crystal & space group & case & theory & remark & result \\
\hline
gaseous Si(OMe)3(acac) & - & name: (acetylacetonato)trimethoxysilane & B2GP-PLYP-D3(BJ)//ωB97X-D3(BJ) & not checked against measurements & ionization energy without geometry relaxation 9.15 eV; adiabatic IP 8.11 eV; vertical electron affinity 0.09 eV; AEA 0.70 eV; anion vertical electron detachment energy (VEDE) 1.15 eV \\
clean anatase-TiO$_{2}$(101) slab & - & surface Ti atom (bonded to 5 O, and to N of the adsorbate; 0.7 Å below the adsorbate-free surface's top heavy atom) beside intact adsorbed N2H4, surface coverage 0.86 nm⁻² & r2SCAN on r2SCAN+rVV10 geometries & - & Bader charge on Ti in the ground state 2.29 e \\
transition state for N penetration into the Al-terminated NiAl(100) surface & - & 4.5 at./nm² of adsorbed N (3 per simulation cell), path linking the weakest-bound atom's most stable surface and subsurface (to 2.15 Å depth) sites, others as surface spectators & rev-vdW-DF2 & - & N local-mode frequency, lower of two normal to the migration path, host frozen 470 1/cm; vibrational wavenumber of N in the frozen host (upper of two modes normal to the path) 644 1/cm \\
amorphous Al$_{2}$O$_{3}$ with 7.2 OH groups/nm² & - & O atom (bonded to C and Si, and to Al of the surface) of intact adsorbed Si(OEt)4, surface coverage 0.45 nm⁻² & r2SCAN ΔSCF on r2SCAN+rVV10 geometries & not checked against measurements; one small patch, and a learned potential made the glass; the surface is metastable, as it has a lower form & O 1s binding energy shift vs. O bound to C and Si in gaseous Si(OEt)4 1.05 eV; initial-state part of the O 1s shift (relative to O bonded to C and Si in gaseous Si(OEt)4) 2.01 eV; final-state (screening) part of the O 1s shift (relative to O bonded to C and Si in gaseous Si(OEt)4) -0.96 eV \\
F penetration into Ru(10$\bar{1}$1) & - & fluorine at 1.5 atoms per nm², moving from its lowest energy minimum at depths up to 2.15 Å to its lowest at depths of 2.15 to 4.3 Å & RPBE on rescaled rev-vdW-DF2 geometries & not checked against measurements; the saddle leads to a state with a displaced host atom; not the effective barrier, as the route passes a lower minimum that would trap the atom & energy of the saddle point relative to the starting site, without zero-point energy 0.17 eV \\
amorphous TiSi2O6 & - & reaction Ti-O + NH3 → Ti-NH2 + H-O of one molecule with one Ti-O bond, at one 1.93 Å bond picked as typical, with the attacked Ti bonded to 5 O, and the leaving O to 3 Ti at angles of 92° and 128° to the bond & r2SCAN on r2SCAN+rVV10 geometries & barely checked against measurements; a learned potential made the glass; other bonds change too; probably about 0.2 eV too low, to judge by coupled cluster on molecules; the search is unsure in glasses with a metal; includes the molecule's move from another atom, where it may react more easily & activation barrier ΔE‡ referenced to the molecule's most stable precursor state at the bond 2.18 eV \\
amorphous In-Ga-Zn oxide (In:Ga:Zn = 2:1:2) & - & O atom (bonded to 1 Ga and 3 Zn; 3.07 Å from the defect) at an O vacancy (charge +2; the missing O was bonded to 1 In and 3 Zn; nearest metals Zn at 1.9 Å, Zn at 2.4 Å, Zn at 2.4 Å, In at 2.6 Å and Zn at 3.1 Å) & LAK on r2SCAN geometries & such values missed their lab check; a learned potential made the glass; the sign means little, as η is near 1 & ¹⁷O QCC (C_Q) 2.57 MHz \\
WC & P$\bar{6}$m2 & V_C–Ar complex, Ar with 6 W and 8 C neighbors, including vacancy formation, chemical potentials from gaseous Ar and pure C & r2SCAN meta-GGA & not checked against measurements & energy of solution ΔE$_{sol}$ (ZPE not included) 11.25 eV; ZPE-corrected solution energy 11.32 eV \\
alpha-cristobalite SiO$_{2}$ (101) surface carrying 4.9 × 10¹⁴ single silanols/cm² & - & band of the O-H stretch of hydrogen-bonded OH bonded to Hf and Si (one mode per cell) at the reacting site after the step Hf-O-H* + InMe3 → Hf-O-InMe2* + CH4 (earlier: HfCl4 binds at O-H and loses Cl as HCl, then H2O replaces the grafted group's Cl with OH, releasing HCl (three times)), cell covering 1.6 square nanometres & r2SCAN+rVV10 & such values missed their lab check in r2SCAN+rVV10; the product may have lower forms; rough for a hydrogen-bonded group & anharmonic wavenumber estimated from a Morse potential 3418 1/cm \\
monoclinic HfO$_{2}$ & P2$_{1}$/c & Y$_\text{Hf}$-Va$_\text{O}$ associate, charge-state-specific ground-state geometry & DD-r2SCAN & its two charges lie on unlike sites or axes; not checked against measurements & (0/-1) defect level above the top of the valence band 5.04 eV; rate of change with pressure of E$_{T}$ − E$_{V}$ for the (0/-1) level 4 meV/GPa; pressure coefficient of the (0/-1) transition level relative to the conduction band, as depth below the CBM 4 meV/GPa \\
Ru$_{2}$Al$_{3}$ & I4/mmm & unsupported nanowire of diameter 0.63 nm with its axis along [110], made, 10 atoms per unit cell, composition Al$_{6}$Ru$_{4}$ & PBEsol on rescaled r2SCAN geometries & this method missed its lab check on elements' work functions & Φ 4.37 eV \\
hydrogenated amorphous silicon, with 10% H (modelled as H12Si108) & - & reaction Si-Si + CH3OH → Si-OCH3 + H-Si of one molecule with one Si-Si bond, at one 2.38 Å bond picked as typical, with the attacked Si bonded to 4 Si, and the leaving Si to 4 Si at angles of 96°, 110° and 131° to the bond & PBE0-D3(BJ) on r2SCAN+rVV10 geometries & not checked against measurements; a learned potential made the glass; some cells of the glass have a lower form & energy of the unreacted molecule adjacent to the bond vs. the isolated molecule and guest-free glass -0.17 eV \\
monoclinic ZrO$_{2}$ & P2$_{1}$/c & Ge$_\text{Zr}$-Ta$_\text{Zr}$ associate, charge-state-specific ground-state geometry & r2SCAN meta-GGA & not checked against measurements & lowest principal value of the defect elastic dipole, q = +1, Fermi energy at the valence-band maximum (expansion positive) -20.5 eV; P$_{2}$ (principal elastic dipole components ordered P$_{1}$ ≤ P$_{2}$ ≤ P$_{3}$, positive = expansive), q = +1, E$_{F}$ = E$_{VBM}$ -12.1 eV; largest elastic dipole eigenvalue at charge +1, Fermi energy at the valence-band maximum (positive if the lattice expands) -2.4 eV \\
adsorbate-free Ir(111) & - & C atom (in C2CoNO3; bonded to O and Co, and to Ir of the surface) of reacted Co(CO)3(NO) (split into C2CoNO3 (on Ir) and CO (on Ir)), surface coverage 0.98 nm⁻² & r2SCAN ΔSCF on r2SCAN+rVV10 geometries & its lab check passed, but had no case like this; other products may be lower & C 1s binding energy (referenced to the Fermi level, calibrated to one measured line) 285.55 eV \\
4H-SiC & P6$_{3}$mc & Ga$_\text{Si}$-F$_\text{i}$ associate, charge-state-specific ground-state geometry & HSE06 hybrid DFT & the pair may not be bound; its two charges lie on unlike sites or axes; not checked against measurements & (0/-2) defect level above the top of the valence band 1.36 eV; rate of change with pressure of E$_{T}$ − E$_{V}$ for the (0/-2) level -2 meV/GPa; pressure coefficient of the (0/-2) transition level relative to the conduction band, as depth below the CBM 4 meV/GPa \\
transition state of the gas-phase abstraction Rh(EtCp)(CO)2 + OH → Rh(cyclo[C(CH2CH2)CHCHCHCH])(CO)2 + H2O & - & reaction path with 2S+1 = 2 & ωB97X-D3(BJ) & - & length of the breaking C–H bond 1.22 Å; Mayer bond order for the C-H bond being cleaved 0.67; forming O–H bond length 1.30 Å; Mayer's bond order for the nascent oxygen-hydrogen bond 0.40 \\
three-step thermal ALD of Al3Ta with TaBr5, AlCl3 and H2 pulses, in that order, on Al-terminated Al3Ta(110) & - & doses: 10 Pa for 2 s then 100 Pa for 10 s then 100 Pa for 10 s, with 5 s purges & a mean-field microkinetic model on rev-vdW-DF2 (worse than guessing on published processes) & this model missed its lab check; saturation is unsure, as dense layers rebuild the surface; no growth of Al3Ta; that may be false, as this functional puts deposition too far uphill & net growth per cycle (GPC) of Al at 400 °C -0.0087 atoms/nm² \\
MnCl2(10-14) & - & reaction Mn(PF3)2* + 2 Cl* → Mn vacancy + MnCl2(PF3)2(g) at a top Mn atom (originally bonded to 5 Cl), 1.58 nm² cell & rev-vdW-DF2//r2SCAN+rVV10 & not checked against measurements; a state may be metastable & etch product desorption energy 1.70 eV \\
amorphous mixed oxide of indium, gallium and zinc in the atomic proportions 2:1:3 & - & O atom (bonded to 2 In and 1 Ga; 2.96 Å from the defect) at interstitial H (charge -1; as H on metal; nearest metals Zn at 1.7 Å, In at 1.9 Å, Zn at 2.9 Å, Zn at 3.4 Å and Ga at 3.5 Å) & r2SCAN meta-GGA & such values missed their lab check; a learned potential made the glass; usually not the lowest form at this charge; includes a lasting rearrangement of the glass & ¹⁷O QCC (C_Q) 4.53 MHz; electric field gradient asymmetry parameter 0.47 \\
hafnium on the nitrogen site in freestanding monolayer h-BN & - & - & rev-vdW-DF2 & - & charge state with the lowest formation energy at midgap E$_{F}$ 0.00 e \\
decomposition of RuCl4* to RuCl3* + Cl* over aluminum-terminated RuAl(100) with preadsorbed hydrogen (16.7 atoms/nm²) & - & 1.07 nm² surface supercell & harmonic transition-state theory on rev-vdW-DF2 & this method missed its lab check on clean surfaces' barriers; the layer rearranges into a higher form than its reference, and a lower one may exist; it may split as it lands; may be too fast, as any rise to the separated fragments isn't counted & log10 k$_{fwd}$ (s⁻¹) at 200 °C 5.2; log10 k$_{fwd}$ (s⁻¹) at 300 °C 6.5; log10 k$_{fwd}$ (s⁻¹) at 400 °C 7.5 \\
vitreous La$_{2}$Hf$_{2}$O$_{7}$ & - & reaction La-O + HF → La-F + H-O of one molecule with one La-O bond, one 2.55-Å bond chosen as typical, the La under attack bonded to 8 O, the departing O to 1 Hf and 3 La at 90°, 102° and 103° to that bond, in the reacted structure & r2SCAN+rVV10 & a learned potential made the glass; other bonds change too; the molecule falls apart with no barrier; the attacked bond doesn't fully break & q$_{Bader}$(attacked La) 2.15 e; Bader effective charge of the departing O atom -1.38 e; net atomic charge of the molecule's F from Bader analysis -0.80 e; net Bader charge on the transferring H 0.66 e \\
GaP & F$\bar{4}$3m & Li_i at the P core of the full 60° dislocation, Burgers vector 1/2⟨110⟩, line along ⟨110⟩, glide plane (111), core structure: glide set, with a 5/7 ring and a single period, one defect per 15.4 Å of line & HSE06 on r2SCAN geometries & not checked against measurements & stable q (core site, E$_{F}$ − E$_{V}$ = E$_{g}$/2) 1 e; most stable charge state in the bulk with the Fermi level at mid-gap 1 e \\
amorphous mixed oxide of indium, gallium and zinc in the atomic proportions 4:1:1 & - & Zn atom (bonded to 4 O at 1.97 to 2.08 Å), undefected host, quenched structure no. 5 & HSE06 on r2SCAN geometries & such values missed their lab check; a learned potential made the glass & ⁶⁷Zn quadrupolar coupling constant C_Q -14.1 MHz \\
amorphous InGaO_x (In/Ga = 2/1) & - & O atom (bonded to 1 In and 2 Ga; 2.74 Å from the defect) at interstitial H (charge -1; as H on metal; nearest metals Ga at 1.8 Å, In at 1.9 Å, Ga at 2.5 Å, Ga at 2.9 Å and Ga at 3.1 Å) & LAK on r2SCAN geometries & such values missed their lab check; a learned potential made the glass; usually not the lowest form at this charge & ¹⁷O QCC (C_Q) -4.94 MHz \\
Si(111), with one H on each top Si atom, after 7.8 exchanges per nm² of H for F & - & one impact of a neutral 25 eV Ar atom, incident along the normal, aimed at a point 0.1 Å from the highest Si atom, on a line that passes 0.10 Å from F 1.6 Å above the top and 0.10 Å from Si at the top, slab at 0 K & r2SCAN molecular dynamics & not checked against measurements; one trajectory, not a mean & reflected Ar kinetic energy 0.44 eV; fraction of incident energy retained by the reflected Ar 1.8 %; angle between the outgoing direction of the reflected Ar and the surface normal 36 deg; total scattering angle of reflected Ar with respect to the incident beam direction 144 deg \\
C on O's site with added H near the interface of amorphous SiO2 on amorphous InGaZnO4 & - & 4.0 Å into the amorphous InGaZnO4 from interface 1 & r2SCAN meta-GGA & one site in one model; includes a wider rearrangement of the stack; an unsure charge correction; the passivant doesn't stay bonded at the defect; not checked against measurements & hydrogen binding energy (positive when bound, relative to the free atom) for E$_{F}$ at the top of the valence band of amorphous InGaZnO$_{4}$ 5.14 eV; E$_{bind}$ of H (isolated-atom reference, positive = stable against loss of the atom), E$_{F}$ at mid-gap of amorphous InGaZnO$_{4}$ 4.39 eV; binding energy E$_{b}$ referenced to an isolated H atom, positive for a bound state, for the Fermi level at the conduction band minimum of amorphous InGaZnO$_{4}$ 3.44 eV \\
cubic Sc$_{2}$O$_{3}$ & - & point defect Ba$_\text{Sc}$, at the 8a Wyckoff position, CN = 6 (O), d$_{avg}$ = 2.12 Å, Δμ$_{i}$ = 0 for all exchanged species, referenced to the pure elements & r2SCAN with HSE06 band edges & not converged with the cell's size; not checked against measurements & formation energy with the Fermi level at midgap 5.23 eV; ground-state defect charge for E$_{F}$ − E$_{V}$ = E$_{g}$/2 -1 e \\
ScAl & Pm$\bar{3}$m & solute Si atoms, chemical-potential range limited by precipitation of the pure elements or by vacancies forming spontaneously, without other compounds as competing phases & r2SCAN meta-GGA & this method missed its lab check; may not be converged with the cell's size; this route is in doubt & Q (V_Sc mechanism, equilibrium, Sc-rich, from the most stable site) 4.63 eV; equilibrium activation energy for diffusion by the Sc vacancy mechanism, relative to its most stable site (Al-rich limit) 1.68 eV \\
Zn on Zr's site in amorphous Ni50Zr50 & - & mean over sites & RPBE on r2SCAN geometries & not checked against measurements; a learned potential made the glass; only 1 site gave a value; sites were chosen for an easy hop of the host's atom & impurity–vacancy binding energy with a neighboring V_Zr (positive values mean attraction) -0.10 eV; E$_{m}$ into a neighbouring V_Zr 0.31 eV \\
CH$_{3}$CH$_{2}$CH$_{2}$N(CH$_{3}$)CH$_{3}$* dissociating to CH$_{3}$CHCH$_{2}$N(CH$_{3}$)CH$_{3}$* + H* on Al/Cu-terminated θ-CuAl$_{2}$(101) & - & - & RPBE//rev-vdW-DF2 & not checked against measurements & Δ$_{r}$E for separately adsorbed species 0.67 eV \\
amorphous InZnO_x (In/Zn = 1/2) & - & O atom (bonded to 1 In and 3 Zn at 1.99 to 2.23 Å), undefected host, quenched structure no. 7 & r2SCAN meta-GGA & such values missed their lab check; a learned potential made the glass & ¹⁷O QCC (C_Q) 1.95 MHz; electric field gradient asymmetry parameter 0.44 \\